crystal & space group & system & theory & remark & result \\
\hline
gas-phase dissociative ionization e⁻ + Ir(NMe2)2 → Ir(NMe2) + NMe2⁺ + 2 e⁻ & - & - & PBE0-D3(BJ)//ωB97X-D3(BJ) & not checked against measurements; a ground state's spin is unsure; the ion is taken intact, though it has a lower isomer & thermodynamic energy threshold E$_{thr}$ at 0 K 12.05 eV \\
clean Si(001)-2x1 & - & reaction AsH3(g) → AsH2* + H* (dissociative adsorption) at neighbouring atoms of two dimers in one row (bare Si and bare Si), 2.36 nm² supercell & r2SCAN+rVV10 & a state with two lone dangling bonds may have a lower, spin-polarized form & bond distance of the new As-Si bond in the product state 2.38 Å; bond distance of the new H-Si bond in the product state 1.49 Å \\
GeH4 adsorbed on bare Ir(111) & - & coverage 0.98 per nm², reacted: split into GeH (on Ir) and 3 × H (on Ir), 3 Ge-H bonds opened & RPBE & the same calculation in r2SCAN+rVV10 missed its lab check & reaction energy for chemisorption from the gas, with reaction at the surface (negative = exothermic) -2.37 eV \\
4H-Ag & - & geometry optimized at the r²SCAN level & HSE06 + Boltzmann transport with a constant relaxation time & the same calculation in r2SCAN missed its lab check on Hall coefficients for a constant mean free path & ordinary Hall effect (OHE) coefficient in a weak a-axis magnetic field at 295 K (negative for electrons) -0.986 ×10⁻¹⁰ m³/C; normal Hall coefficient at 295 K in a weak magnetic field parallel to c (negative for n-type conduction) -0.776 ×10⁻¹⁰ m³/C; directional mean of the ordinary Hall coefficient for ω$_{cτ}$ ≪ 1 at 295 K (R$_H$ < 0 for electrons) -0.916 ×10⁻¹⁰ m³/C \\
Ti(CH3CH(CH3)O)4 adsorbed on N/Ti-terminated TiN(100) & - & - & rev-vdW-DF2 & this method missed its lab check & ΔE$_{ads}$ (negative for stable adsorption) -3.91 eV; E$_{form}$ using solid Ti and CH$_4$, H$_2$O and H$_2$ gases as references 0.33 eV \\
the gas-phase dissociative ionization e⁻ + Ga(SiH3)2 → Ga(SiH3)⁺ + SiH3 + 2 e⁻ & - & - & PBE0-D3(BJ)//ωB97X-D3(BJ) & not checked against measurements & thermodynamic energy threshold E$_{thr}$ at 0 K 8.85 eV \\
Na3Cu4S4 & Pbam & r2SCAN structure, axes c < a < b & DFT-r2SCAN & - & Sharvin conductance per unit area through the (111) plane 0.307 ×10¹⁵ S/m² \\
gaseous ZnBr & - & name: zinc monobromide & ωB97M-V without VV10//ωB97X-D3(BJ) & - & electric dipole moment 2.60 D \\
Ti-substituted HfO$_2$ with the tetragonal P42/nmc structure and an Ti cation fraction of 6.25% & - & Hf$_{30}$Ti$_2$O$_{64}$ SQS supercell, one configuration, matched to the polar phase's (111) plane at +1% biaxial strain, own lowest-energy orientation & DFT-PBEsol & the same calculation in r2SCAN+rVV10 missed its lab check; the tetragonal cell is distorted, and is tetragonal only on average & relative energy (polar Pca2_1 film = 0) 50.2 meV per formula unit \\
a free-standing (101) film of 8 cation layers cut from polar orthorhombic (Pca21) HfO2 & - & polar axis c, at +3% biaxial strain, with 1 × (OH⁻ added on the positive face and H⁺ added on the negative face) per 39 Å² cell & r2SCAN+rVV10 & not checked against measurements; sensitive to the arrangement of H & E$_{vac}$(P+ face) − E$_{vac}$(P− face) 1.75 eV; IE shift vs. bare film (from bulk E$_v$, avg. of both faces) 0.17 eV \\
2L-PtSe$_2$ (antiparallel, AbC AcB → AbC BaC sliding) & - & in-plane lattice strained -4% along both axes, site letters run upward, cations lowercase and anions uppercase & r2SCAN+rVV10 & not checked against measurements & in-plane lattice parameter a constrained to the monolayer value with the stated strain applied 3.540 Å; change in electrostatic potential difference across the slab (vacuum above minus vacuum below) -128.1 mV; magnitude of ΔP_2D/2 on switching (out-of-plane dipole per unit area) 0.567 pC/m; interlayer cohesive energy 19.51 meV/Å^2; interlayer sliding barrier 17.54 meV per unit cell; energy barrier per unit area for interlayer sliding 1.616 meV/Å^2 \\
ullmannite-type NiSbSe & - & geometry optimized at the r²SCAN level & PBEsol + Boltzmann transport with a constant mean free path & the same calculation in r2SCAN missed its lab check; the mean Hall coefficient's sign depends on the scattering that is assumed & ordinary low-field Hall coefficient R$_H$ at 295 K (negative for electrons) 3.15 ×10⁻¹⁰ m³/C \\